Simulation summary

LiNbSe3 (R-3) / OFR2 (remark: doubtful: it includes the strain energy of another functional's geometry) / heat of formation: -0.89 eV per atom
Mn3PtS8 (#166), isolated sheet, 1 layer / r2SCAN (remark: doubtful) / electron band mass: 0.59 m0
Mg2Au3Cu (Cmmm), (010) surface, 20.2 Å film / r2SCAN / surface energy per unit area: 0.99 J/m2
Ti2VGe2 (#127), (100) facet, 13.1 Å film / r2SCAN+D3(BJ)-ATM / DOS within ~0.2 eV of EF: 0.608 states/eV per atom / spin polarization ratio near the Fermi energy: -35.47 % / highest spin moment of any atom: 2.167 μB
IrRh2Zn (#139), (100) facet, 5.7 Å film / r2SCAN / DOS within ~0.2 eV of EF: 1.333 states/eV per atom
BaTlAs (P3m1), (11-20) surface, 6.9 Å film / PET-OMat-S (machine-learned potential) / surface energy per unit area: 0.39 J/m2
Cd2P3I (#15), (010) facet, 13.9 Å film / r2SCAN / surface energy per unit area: 0.81 J/m2
HfZrGa2 (#5), neutral vacant Ga site (next to 2 Ga, 2 Hf and 5 Zr), 32-atom cell, from the pure elements / r2SCAN / formation energy: 3.14 eV
Ge4HfSnO8 (#10), neutral vacant Ge site (site 1 of 2), 42-atom cell, from the pure elements / r2SCAN / formation energy: 1.63 eV
CoNi3Cu4 (#115), Pt substitutional on Co, 1 in 4 / PET-OMat-S (machine-learned potential) / energy of substitution: -0.65 eV
SrIrGe3 (#107) / r2SCAN / heat of formation: -0.58 eV per atom
NiAl5 (#164), (10-10) facet, 9.8 Å film / MS0 (remark: doubtful: it includes the strain energy of another functional's geometry) / surface energy per unit area: 1.06 J/m2